Computed values

4H-SiC (P63mc, no. 186), Fe_i center, 4H polytype, +2 charge state, defect concentration 1×10²⁰ cm⁻³, free-carrier scattering neglected, directionally averaged by HSE06 (partly with r2SCAN force constants) + T-matrix and Boltzmann transport (remark: the same calculation in r2SCAN missed its lab check on dopants that give free carriers; the defect's scattering is probably a little low) => κ_lat at room temperature with defect-induced IFC changes alone (defect mass set to zero) 356 W/(m·K)